Calculated properties

DFT (LDA) gives the (11-20) surface of Ag2Cu5 in R-3m (6.7 Å film) (remark: doubtful) an electronic DOS in a window of about ±0.2 eV centered on the Fermi energy of 0.332 states/eV per atom.

SOGGA gives Cr2Sr3O8 in C2 an electronic DOS in a window of about ±0.4 eV centered on the Fermi energy of 0.381 states/eV per atom, a spin polarization near E_F of 97.77 % and a maximum spin magnetic moment on a single atom of 0.884 μB.

rVV10 gives GaAlZnSiAs4 in I-4 a V/N of 23 Å³/atom.

DFT-HSE06 predicts that Si on the Al site in Al2SrP2 in P6_3/mmc (1 in 12) (remark: doubtful: it includes the strain energy of another functional's geometry) has a substitutional energy of 1.5 eV.

DFT-r2SCAN predicts that neutral interstitial K in LuKO2 in P6_3/mmc (32-atom cell, from the pure elements) has an E_f of 6.2 eV.

DFT (LDA) predicts that the (001) facet of Fe4Mn in Fmmm (9.9 Å film) has a magnetization M of 1.9 Bohr magnetons per atom.

MACE-MPA-0 (machine-learned potential) predicts that Ga2Ti6O in Fm-3m has an E_f of -0.9 eV atom⁻¹.

DFT-PBEsol gives Co3TaTi2 in P4/mmm an a-axis length of 2.877 Å and a unit-cell parameter c of 9.355 Å.

optB88-vdW predicts that the (100) facet of PtTi2ScN in I4/mcm (8.5 Å film) has an electronic DOS in a window of about ±0.2 eV centered on the Fermi energy of 0.703 states/eV per atom.

DFT-r2SCAN gives a neutral H monovacancy (site 1 of 4) in ZnN2H4Te in P2_1 (32-atom cell) (remark: doubtful) a computed max. energy gap near E_F of 1.331 eV.

PET-OMAD-S (machine-learned potential) gives Zn on the In site (site 3 of 7) in In7N3P3As in Cm (1 in 14) a substitutional energy of 0.2 eV.

MS0 predicts that ZnAgCr4Te4Se4 in Imm2 (remark: doubtful: it includes the strain energy of another functional's geometry) has a mixing enthalpy with respect to F-43m Cr4AgZnTe8 and F-43m Cr4AgZnSe8 of 21.56 meV atom⁻¹.

DFT-PBEsol predicts that Nb on the Ti site (next to 8 Ti and 4 Zn) in ZnAuTi4 in P4/mmm (1 in 16) has a substitutional energy of 0.5 eV.

WC gives Cd on the Sn site in SnAuNiSb in P3m1 (1 in 9) an electronic DOS in a window of about ±0.4 eV centered on the Fermi energy of 0.471 states/eV per atom.

PET-OMAD-S (machine-learned potential) gives a neutral As vacancy in Sn6As2Se3S in P-1 (36-atom cell, from the pure elements) an E_f of 0.7 eV.

DFT (LDA) gives the (100) facet of Pt3YAs in I4mm (4.0 Å film) an electron work function of 4.0 eV.

BLYP gives the (100) facet of Mo3W2Ta3 in Immm (4.8 Å film) an electron work function of 2.9 eV.

DFT-HSE06 predicts that the (100) surface of Ba2PdPH in P21/m (13.0 Å film) has an ionization energy of 1.8 eV.

DFT-r2SCAN gives Y6AsSb5 in C2/m an a-axis length of 7.532 Å, a b lattice parameter of 13.03 Å, a unit-cell parameter c of 7.528 Å, a theoretical density of 5.801 g/cm^3, an average nearest-neighbour interatomic distance of 3.021 Å and a lattice angle β of the conventional cell of 109.5 deg.

DFT-HSE06 predicts that Mn2GaGe in I4mm has an electronic DOS in a window of about ±0.2 eV centered on the Fermi energy of 0.396 states/eV per atom, a spin polarization near E_F of -38.14 % and a maximum spin magnetic moment on a single atom of 3.879 μB.

DFT-r2SCAN gives the (110) facet of AlNiSc2 in P4/mmm (6.8 Å film) a computed bandgap of 0.0 eV.

DFT (LDA) gives the (100) facet of Rh8V in I4/mmm (8.0 Å film) (remark: doubtful: it includes the strain energy of another functional's geometry) a specific surface energy of 3.1 J m⁻².

DFT-PBEsol predicts that the (001) facet of AuSrP in P2_13 (13.1 Å film) has an electron affinity of 3.6 eV.

r2SCAN+D3(BJ) predicts that a neutral Al-on-In antisite in AlInScN3 in C2/c (36-atom cell, from the pure elements) has an E_f of -2.7 eV.

DFT-r2SCAN gives the (001) facet of RbSbO2 in C2/c (7.0 Å film) a specific surface energy of 0.3 J m⁻².

r2SCAN+D3(BJ) gives a neutral F interstitial in Sr2AgAuO4 in C2/m (24-atom cell) (remark: doubtful: the moment doesn't fit the electron count, so bands are partly filled on this k-mesh) a total magnetic moment per cell of 0.630 μB and a maximum spin magnetic moment on a single atom of 0.084 μB.

DFT-r2SCAN predicts that Al on the Zn site in LiNbO3-type zinc metagermanate (1 in 8) has an a-axis length of 5.022 Å, a unit-cell parameter c of 13.26 Å, a mean dopant-site bond length (CN = 3) of 1.901 Å and a ΔV_atom/V_atom of 1.332 %.

DFT-PBEsol predicts that La5Tl3 in I4/mcm has an a-axis length of 12.67 Å, a unit-cell parameter c of 6.248 Å, a theoretical density of 8.664 g/cm^3, an average nearest-neighbour interatomic distance of 3.246 Å and a shortest interatomic distance of 3.124 Å.

DFT-PBEsol predicts that Nb on the Gd site in A-gadolinium oxide (1 in 12) (remark: doubtful) has an a-axis length of 3.687 Å, a unit-cell parameter c of 5.774 Å, a mean dopant-site bond length (CN = 7) of 2.225 Å and a ΔV_atom/V_atom of -1.831 %.

DFT-PBEsol gives W on the Mo site (site 1 of 2) in alpha-nickel molybdate (12.5% W) a total magnetic moment per cell of 16 μB and a maximum spin magnetic moment on a single atom of 1.522 μB.

r2SCAN+SOC predicts that the (100) facet of HgSn2S3 in I4/mmm (5.9 Å film) has a computed bandgap of 0.0 eV.

DFT-r2SCAN predicts that ZrTiNbSb in I4/mmm has a B_0 of 127 GPa.